## m-ZrO2, Pt incorporated on the Zr sublattice, total magnetization (μB): 1 for q = -3, 0 for q = -4, metastable minimum for q = -3
HISS + one-dimensional multiphonon theory with HSE06 coupling results
remark: it has rearranged away from the named sites; one charge is never the lowest (negative U); the repulsion is overstated; such values missed their lab check badly, and real capture can be far faster
direct multiphonon capture cross-section at 300 K (electron capture at charge -3): 1.5e-20 cm²

## β-Si3N4, complex formed by a N-site vacancy and H in an interstitial position, N site surrounded by 3 Si atoms averaging 1.73 Å away, m_tot(q = +1) = 1 μB, m_tot(q = 0) = 0 μB, q = +1 not in its ground-state configuration
r2SCAN + one-dimensional multiphonon theory with HSE06 coupling results
remark: one charge is never the lowest (negative U); from an extrapolated curve; such values missed their lab check badly, and real capture can be far faster
direct multiphonon capture cross-section at 300 K (hole capture at charge 0): 7.6e-20 cm²

## α-Al2O3, F incorporated on the O sublattice, net spin moment: 0 μB for charge +1, 1 μB for charge 0
HISS + one-dimensional multiphonon theory with HSE06 coupling results
remark: one charge is never the lowest (negative U); from an extrapolated curve; other routes probably dominate; such values missed their lab check badly, and real capture can be far faster
direct multiphonon capture cross-section at 300 K (electron capture at charge +1): 5.7e-18 cm²

## 3C-SiC in F-43m, Sc on Si's site, net spin 1 μB at charge 0 and 0 μB at charge -1
HSE06 + one-dimensional multiphonon theory results
remark: from an extrapolated curve; near or past the s-wave limit, so it only shows fast capture; such values missed their lab check badly, and real capture can be far faster
direct multiphonon capture cross-section at 300 K (hole capture at charge -1): 1.2e-13 cm²
direct multiphonon capture cross-section at 150 K (hole capture at charge -1): 2.3e-13 cm²
direct multiphonon capture cross-section at 450 K (hole capture at charge -1): 8.4e-14 cm²
direct multiphonon capture coefficient at 300 K (hole capture at charge -1): 1.1e-06 cm³/s
activation energy of the capture cross-section near 300 K (hole capture at charge -1): -0.02 eV

## wurtzite BeO, B incorporated on the Be sublattice, total magnetization (μB): 0 for q = -3, 1 for q = -4, metastable minimum for q = -3
HSE06 + one-dimensional multiphonon theory results
remark: the same atoms are lower as another defect; an unsure charge correction; the repulsion is overstated; such values missed their lab check badly, and real capture can be far faster
direct multiphonon capture cross-section at 300 K (electron capture at charge -3): 3.1e-24 cm²
direct multiphonon capture cross-section at 450 K (electron capture at charge -3): 5.1e-23 cm²
direct multiphonon capture coefficient at 300 K (electron capture at charge -3): 4.7e-17 cm³/s
activation energy of the capture cross-section near 300 K (electron capture at charge -3): 0.19 eV

## tetragonal rutile SnO2, Hg incorporated on the Sn sublattice, net spin moment: 2 μB for charge 0, 1 μB for charge -1
HSE06 + one-dimensional multiphonon theory results
remark: other routes probably dominate; such values missed their lab check badly, and real capture can be far faster
direct multiphonon capture cross-section at 300 K (hole capture at charge -1): 1.6e-19 cm²
direct multiphonon capture cross-section at 150 K (hole capture at charge -1): 1.5e-19 cm²
direct multiphonon capture cross-section at 450 K (hole capture at charge -1): 2.6e-19 cm²
direct multiphonon capture coefficient at 300 K (hole capture at charge -1): 1.6e-12 cm³/s
activation energy of the capture cross-section near 300 K (hole capture at charge -1): 0.02 eV

## tetragonal SrTiO3 in I4/mcm, Ru incorporated on the Ti sublattice, net spin moment: 2 μB for charge +2, 3 μB for charge +1
HSE06 + one-dimensional multiphonon theory results
remark: the carrier changes its orbital on the way; depends on the cell's size; may include a distortion of the host itself; from an extrapolated curve; such values missed their lab check badly, and real capture can be far faster
direct multiphonon capture cross-section at 300 K (hole capture at charge +1): 7.6e-17 cm²
direct multiphonon capture cross-section at 150 K (hole capture at charge +1): 8.7e-17 cm²
direct multiphonon capture cross-section at 450 K (hole capture at charge +1): 7.2e-17 cm²
direct multiphonon capture coefficient at 300 K (hole capture at charge +1): 5e-10 cm³/s
activation energy of the capture cross-section near 300 K (hole capture at charge +1): 0.00 eV

## wurtzite GaN, complex formed by Fe incorporated on the Ga sublattice and a N-site vacancy, net spin moment: 5 μB for charge +1, 4 μB for charge 0
r2SCAN + one-dimensional multiphonon theory with HSE06 coupling results
remark: the carrier changes its orbital on the way; from an extrapolated curve; other routes probably dominate; such values missed their lab check badly, and real capture can be far faster
direct multiphonon capture cross-section at 300 K (electron capture at charge +1): 1e-16 cm²

## rutile TiO2 in P42/mnm, Rh on Ti's site, net spin 1 μB at charge 0 and 0 μB at charge -1
r2SCAN + one-dimensional multiphonon theory with HSE06 coupling results
remark: depends on the cell's size; the host also self-traps holes; from an extrapolated curve; other routes probably dominate; such values missed their lab check badly, and real capture can be far faster
direct multiphonon capture cross-section at 300 K (hole capture at charge -1): 5.5e-15 cm²

## alpha-quartz SiO2 in P3221, complex formed by Ge incorporated on the Si sublattice and H in an interstitial position, net spin moment: 1 μB for charge 0, 0 μB for charge -1
HSE06 + one-dimensional multiphonon theory results
remark: it has rearranged away from the named sites; one charge is never the lowest (negative U); such values missed their lab check badly, and real capture can be far faster
direct multiphonon capture cross-section at 300 K (electron capture at charge 0): 1.9e-18 cm²
direct multiphonon capture cross-section at 150 K (electron capture at charge 0): 1.2e-18 cm²
direct multiphonon capture cross-section at 450 K (electron capture at charge 0): 4e-18 cm²
direct multiphonon capture coefficient at 300 K (electron capture at charge 0): 3.2e-11 cm³/s
activation energy of the capture cross-section near 300 K (electron capture at charge 0): 0.03 eV

## Si-I, complex formed by substitutional Bi and substitutional Sb, net spin moment: 1 μB for charge +1, 0 μB for charge 0
HSE06 + one-dimensional multiphonon theory results
remark: it has rearranged away from the named sites; the pair isn't bound at some charges; one vibration describes it poorly; from an extrapolated curve; near or past the s-wave limit, so it only shows fast capture; such values missed their lab check badly, and real capture can be far faster
direct multiphonon capture cross-section at 300 K (electron capture at charge +1): 3.9e-12 cm²
direct multiphonon capture cross-section at 150 K (electron capture at charge +1): 1.1e-11 cm²
direct multiphonon capture cross-section at 450 K (electron capture at charge +1): 2.1e-12 cm²
direct multiphonon capture coefficient at 300 K (electron capture at charge +1): 8e-05 cm³/s
activation energy of the capture cross-section near 300 K (electron capture at charge +1): -0.04 eV

## monoclinic HfO2 in P21/c, complex formed by N incorporated on the O sublattice and Ta incorporated on the Hf sublattice, 4-coordinate O site, mean O–Hf bond length 2.20 Å, spin-only moments 1 μB (charge -1) and 2 μB (charge -2)
HISS + one-dimensional multiphonon theory with HSE06 coupling results
remark: the pair isn't bound at some charges; such values missed their lab check badly, and real capture can be far faster
direct multiphonon capture cross-section at 300 K (electron capture at charge -1): 1.5e-18 cm²

## InGaZnO4 in P2/m, complex formed by Sn incorporated on the Ga sublattice and a Ga-site vacancy, ordered cations, spin moment of 2 μB in the 0 charge state and 1 μB in the -1 charge state
r2SCAN + one-dimensional multiphonon theory with HSE06 coupling results
remark: one charge is never the lowest (negative U); the spin is unsure; such values missed their lab check badly, and real capture can be far faster
direct multiphonon capture cross-section at 300 K (electron capture at charge 0): 1.3e-21 cm²

## monoclinic Ga2O3, complex formed by F incorporated on the O sublattice and a Ga-site vacancy, Ga site: 4-fold O coordination, mean distance 1.84 Å, O site: 3-fold Ga coordination, mean distance 1.91 Å, net moment 3 μB (q = +1) and 2 μB (q = 0), metastable geometry for q = +1
HSE06 + one-dimensional multiphonon theory results
remark: the carrier changes its orbital on the way; the host also self-traps holes; from an extrapolated curve; such values missed their lab check badly, and real capture can be far faster
direct multiphonon capture cross-section at 300 K (hole capture at charge 0): 6.9e-16 cm²
direct multiphonon capture cross-section at 150 K (hole capture at charge 0): 5.5e-16 cm²
direct multiphonon capture cross-section at 450 K (hole capture at charge 0): 8.2e-16 cm²
direct multiphonon capture coefficient at 300 K (hole capture at charge 0): 4.2e-09 cm³/s
activation energy of the capture cross-section near 300 K (hole capture at charge 0): 0.01 eV

## HfZrO4 in Pc, Ta on Hf's site next to interstitial H, net spin 1 μB at charge +1 and 0 μB at charge 0, in a metastable form at charge +1
HISS + one-dimensional multiphonon theory with HSE06 coupling results
remark: one charge is never the lowest (negative U); a lower electronic state was found; one vibration describes it poorly; the host also self-traps holes; such values missed their lab check badly, and real capture can be far faster
direct multiphonon capture cross-section at 300 K (hole capture at charge 0): 4e-18 cm²

## wurtzite AlN in P63mc, P incorporated on the Al sublattice, total magnetization (μB): 1 for q = +1, 0 for q = 0, metastable minimum for q = +1
HSE06 + one-dimensional multiphonon theory results
remark: one charge is never the lowest (negative U); such values missed their lab check badly, and real capture can be far faster
direct multiphonon capture cross-section at 300 K (electron capture at charge +1): 5.5e-14 cm²
direct multiphonon capture cross-section at 150 K (electron capture at charge +1): 7.1e-14 cm²
direct multiphonon capture cross-section at 450 K (electron capture at charge +1): 5.4e-14 cm²
direct multiphonon capture coefficient at 300 K (electron capture at charge +1): 1.2e-06 cm³/s
activation energy of the capture cross-section near 300 K (electron capture at charge +1): 0.00 eV

## zinc-blende GaP in F-43m, Ir incorporated on the Ga sublattice, net spin moment: 3 μB for charge -1, 2 μB for charge -2
DD-r2SCAN + one-dimensional multiphonon theory with HSE06 coupling results
remark: the spin is unsure; from an extrapolated curve; such values missed their lab check badly, and real capture can be far faster
direct multiphonon capture cross-section at 300 K (electron capture at charge -1): 9.2e-18 cm²

## bixbyite In2O3 in Ia-3, Ag incorporated on the In sublattice, In site surrounded by 6 O atoms averaging 2.18 Å away, m_tot(q = +1) = 1 μB, m_tot(q = 0) = 0 μB, q = 0 not in its ground-state configuration
HSE06 + one-dimensional multiphonon theory results
remark: a lower electronic state was found; the host also self-traps holes; from an extrapolated curve; such values missed their lab check badly, and real capture can be far faster
direct multiphonon capture cross-section at 300 K (hole capture at charge 0): 2.4e-15 cm²
direct multiphonon capture cross-section at 150 K (hole capture at charge 0): 2.9e-15 cm²
direct multiphonon capture cross-section at 450 K (hole capture at charge 0): 2.2e-15 cm²
direct multiphonon capture coefficient at 300 K (hole capture at charge 0): 1.3e-08 cm³/s
activation energy of the capture cross-section near 300 K (hole capture at charge 0): -0.01 eV